Computed values

r2SCAN meta-GGA predicts that tetragonal In<sub>2</sub>Ag<sub>4</sub>La [I4/mmm] has a mean net atomic charge of La from Bader analysis of 1.54 e, a mean net atomic charge of Ag from Bader analysis of -0.48 e and a mean net atomic charge of In from Bader analysis of 0.19 e. r²SCAN+rVV10 predicts that orthorhombic BiGaLa<sub>4</sub>N [Cmcm] has a mean net atomic charge of La from Bader analysis of 1.36 e, a mean net atomic charge of Ga from Bader analysis of -1.91 e, a mean net atomic charge of Bi from Bader analysis of -1.76 e and a mean net atomic charge of N from Bader analysis of -1.78 e. r2SCAN meta-GGA gives tetragonal CaPaNb₂O₈ [No. 82] a mean net atomic charge of Ca from Bader analysis of 1.64 e, a mean net atomic charge of Pa from Bader analysis of 2.80 e, a mean net atomic charge of Nb from Bader analysis of 2.77 e and a mean net atomic charge of O from Bader analysis of -1.25 e. r2SCAN meta-GGA predicts that tetragonal Ru<sub>5</sub>Sc<sub>2</sub>B<sub>2</sub>Sb [P4/mbm] has a mean net atomic charge of Sc from Bader analysis of 1.61 e, a mean net atomic charge of Ru from Bader analysis of -0.56 e, a mean net atomic charge of B from Bader analysis of -0.32 e and a mean net atomic charge of Sb from Bader analysis of 0.23 e. r2SCAN meta-GGA gives trigonal ZnCuSe<sub>2</sub> [P3m1] a mean net atomic charge of Cu from Bader analysis of 0.52 e, a mean net atomic charge of Zn from Bader analysis of 0.80 e and a mean net atomic charge of Se from Bader analysis of -0.66 e. r2SCAN meta-GGA predicts that TlY(CO3)2 [C2/c] has a mean net atomic charge of Tl from Bader analysis of 0.85 e, a mean net atomic charge of Y from Bader analysis of 2.36 e, a mean net atomic charge of C from Bader analysis of 2.36 e and a mean net atomic charge of O from Bader analysis of -1.32 e. r2SCAN meta-GGA gives monoclinic MnCoRbSe<sub>3</sub> [P2<sub>1</sub>/m] a mean net atomic charge of Rb from Bader analysis of 0.82 e, a mean net atomic charge of Co from Bader analysis of 0.71 e, a mean net atomic charge of Mn from Bader analysis of 1.18 e and a mean net atomic charge of Se from Bader analysis of -0.91 e. r2SCAN meta-GGA predicts that orthorhombic GaInZnZr [Pmmm] has a mean net atomic charge of Zr from Bader analysis of 1.23 e, a mean net atomic charge of Zn from Bader analysis of -0.34 e, a mean net atomic charge of In from Bader analysis of -0.31 e and a mean net atomic charge of Ga from Bader analysis of -0.59 e. r2SCAN meta-GGA gives orthorhombic TaMg<sub>2</sub>LaN<sub>4</sub> [Pmn2<sub>1</sub>] a mean net atomic charge of La from Bader analysis of 1.90 e, a mean net atomic charge of Mg from Bader analysis of 1.70 e, a mean net atomic charge of Ta from Bader analysis of 2.42 e and a mean net atomic charge of N from Bader analysis of -1.93 e. r2SCAN meta-GGA predicts that Sr6Pt2Ag [P-31m] has a mean net atomic charge of Sr from Bader analysis of 1.12 e, a mean net atomic charge of Pt from Bader analysis of -2.25 e and a mean net atomic charge of Ag from Bader analysis of -2.23 e. r2SCAN meta-GGA predicts that γ-WAg<sub>2</sub>O<sub>4</sub> [Fd-3m] has a mean net atomic charge of Ag from Bader analysis of 0.75 e, a mean net atomic charge of W from Bader analysis of 2.89 e and a mean net atomic charge of O from Bader analysis of -1.10 e. r2SCAN meta-GGA predicts that orthorhombic Pt<sub>2</sub>Y<sub>3</sub>Si<sub>2</sub> [Cmcm] has a mean net atomic charge of Y from Bader analysis of 1.67 e, a mean net atomic charge of Pt from Bader analysis of -2.07 e and a mean net atomic charge of Si from Bader analysis of -0.44 e. r2SCAN meta-GGA predicts that monoclinic Mo<sub>3</sub>Bi<sub>2</sub>O<sub>12</sub> [C2/c] has a mean net atomic charge of Bi from Bader analysis of 2.15 e, a mean net atomic charge of Mo from Bader analysis of 2.76 e and a mean net atomic charge of O from Bader analysis of -1.05 e. r²SCAN+U predicts that monoclinic Co<sub>2</sub>Ag<sub>3</sub>Cl<sub>8</sub> [C2/m] has a mean net atomic charge of Ag from Bader analysis of 0.72 e, a mean net atomic charge of Co from Bader analysis of 1.24 e and a mean net atomic charge of Cl from Bader analysis of -0.58 e. r2SCAN meta-GGA gives tetragonal PdAg<sub>5</sub>F<sub>8</sub> [I-4] a mean net atomic charge of Ag from Bader analysis of 0.87 e, a mean net atomic charge of Pd from Bader analysis of 1.17 e and a mean net atomic charge of F from Bader analysis of -0.69 e. r²SCAN+U predicts that monoclinic VOF [P2/m] has a mean net atomic charge of V from Bader analysis of 2.00 e, a mean net atomic charge of O from Bader analysis of -1.22 e and a mean net atomic charge of F from Bader analysis of -0.78 e.